At the r2SCAN+U level, monoclinic V3O5 (C2/c) shows a bulk elastic modulus of 141 GPa. When V3O5 (phase not stated) is measured, the bulk modulus is 269 GPa (single crystal, isothermal, linear P-V fit to 5.5 GPa, static compression).
At the r2SCAN+rVV10 level, hexagonal Mg4InPSe4 (P63mc) shows a magnetic moment of 0.00 μ_B/atom.
At the r²SCAN level, Ni3Ga2Ge (Immm) shows a ΔH_f of -0.37 eV/atom.
According to r²SCAN, monoclinic Y4O5 (P2) (nonmagnetic calculation) has an atomic volume of 16.8 A^3/atom.